Calculated properties

Task: estimate the DFT-r2SCAN result for cubic Ba2HfZrO6 (No. 225).
Answer: calculated lowest direct bandgap 3.94 eV and calculated SOC-corrected band gap 3.88 eV

Q: What does DFT-r2SCAN give for orthorhombic calcium selenate (CaSeO4) (No. 64)?
A: The calculated lowest direct bandgap is 4.80 eV.

Task: estimate the DFT-r2SCAN result for Ba2CuGaS4 (P21/m).
Answer: calculated lowest direct bandgap 1.82 eV

Task: estimate the r2SCAN+rVV10 result for NpOI (P4/nmm).
Answer: calculated lowest direct bandgap 1.42 eV and calculated SOC-corrected band gap 1.25 eV

Task: estimate the DFT-r2SCAN result for monoclinic gadolinium pyrosilicate (Gd2Si2O7) (No. 12).
Answer: calculated lowest direct bandgap 5.02 eV

Task: estimate the DFT-r2SCAN result for cubic Gd3Bi5O12 (No. 217).
Answer: calculated lowest direct bandgap 3.22 eV and calculated SOC-corrected band gap 3.07 eV

Q: What does r2SCAN+U give for Ca2AlWO6 (P21/c)?
A: The calculated lowest direct bandgap is 1.43 eV and the calculated SOC-corrected band gap is 1.39 eV.

Q: What does DFT-r2SCAN give for Ruddlesden-Popper Sr2ZrO4 (I4/mmm)?
A: The calculated lowest direct bandgap is 3.90 eV.

Q: What does DFT-r2SCAN give for rhombohedral NaMgCl3 (No. 148)?
A: The calculated lowest direct bandgap is 6.21 eV.

Task: estimate the DFT-r2SCAN result for trigonal PbAs2O6 (No. 162).
Answer: calculated lowest direct bandgap 3.40 eV and calculated SOC-corrected band gap 2.86 eV

Task: estimate the r2SCAN+U result for orthorhombic lithium cobalt silicate (Li2CoSiO4) (No. 33).
Answer: calculated lowest direct bandgap 4.06 eV

Q: What does DFT-r2SCAN give for monoclinic BaYInO4 (No. 14)?
A: The calculated lowest direct bandgap is 3.29 eV.

Q: What does r2SCAN+rVV10 give for rhombohedral sodium hexahydroxostannate (Na2Sn(OH)6) (No. 148)?
A: The calculated lowest direct bandgap is 4.38 eV and the calculated SOC-corrected band gap is 4.19 eV.

Q: What does r2SCAN+rVV10 give for rhombohedral TlGdS2 (No. 166)?
A: The calculated lowest direct bandgap is 1.86 eV and the calculated SOC-corrected band gap is 1.73 eV.

Task: estimate the DFT-r2SCAN result for Zn2SiSe4 (I-42m).
Answer: calculated lowest direct bandgap 2.74 eV

Task: estimate the r2SCAN+rVV10 result for rhombohedral BiAsTeSe2 (No. 160).
Answer: calculated lowest direct bandgap 0.47 eV and calculated SOC-corrected band gap 0.09 eV

Q: What does DFT-r2SCAN give for double perovskite Sr2SmSbO6 (remark: 4f levels left out)?
A: The calculated lowest direct bandgap is 4.74 eV, the calculated SOC-corrected band gap is 4.63 eV and the calculated minimum vertical band gap in the presence of SOC is 4.74 eV.

Q: What does DFT-r2SCAN give for Ba5Al3F19 (I4/m)?
A: The calculated lowest direct bandgap is 7.97 eV.

Task: estimate the r2SCAN+U result for rhombohedral MgMnF6 (No. 148).
Answer: calculated lowest direct bandgap 3.56 eV

Task: estimate the r2SCAN+rVV10 result for rhombohedral Cd5Te4S (No. 160).
Answer: calculated lowest direct bandgap 0.70 eV and calculated SOC-corrected band gap 0.44 eV

Task: estimate the r2SCAN+rVV10 result for monoclinic nickel(II) thiocyanate (Ni(SCN)2) (No. 12).
Answer: calculated lowest direct bandgap 1.77 eV

Task: estimate the DFT-r2SCAN result for monoclinic K2LiVO4 (No. 12).
Answer: calculated lowest direct bandgap 4.43 eV

Task: estimate the DFT-r2SCAN result for elpasolite Cs2NaScF6 (No. 225).
Answer: calculated lowest direct bandgap 7.68 eV

Task: estimate the DFT-r2SCAN result for tetragonal Ba2CuWO6 (No. 139).
Answer: calculated lowest direct bandgap 1.43 eV and calculated SOC-corrected band gap 1.40 eV

Q: What does r2SCAN+U give for monoclinic CaCo3(P2O7)2 (No. 14)?
A: The calculated lowest direct bandgap is 3.55 eV.

Q: What does r2SCAN+U give for SnMo(PO4)2 (C2/m)?
A: The calculated lowest direct bandgap is 1.48 eV and the calculated SOC-corrected band gap is 1.47 eV.

Q: What does DFT-r2SCAN give for orthorhombic CdBeS2 (No. 33)?
A: The calculated lowest direct bandgap is 3.04 eV.

Task: estimate the DFT-r2SCAN result for hexagonal Mg2Sn3O8 (No. 186).
Answer: calculated lowest direct bandgap 2.89 eV and calculated SOC-corrected band gap 2.89 eV

Task: estimate the DFT-r2SCAN result for CuAl2O4 (I41/amd).
Answer: calculated lowest direct bandgap 0.61 eV

Task: estimate the r2SCAN+rVV10 result for trigonal W2MoTe2Se4 (No. 156).
Answer: calculated lowest direct bandgap 0.94 eV and calculated SOC-corrected band gap 0.80 eV

Task: estimate the r2SCAN+U result for hexagonal Li8CoO6 (No. 185).
Answer: calculated lowest direct bandgap 1.53 eV

Q: What does DFT-r2SCAN give for Cu2HgSiSe2S2 (C2)?
A: The calculated lowest direct bandgap is 0.44 eV and the calculated SOC-corrected band gap is 0.44 eV.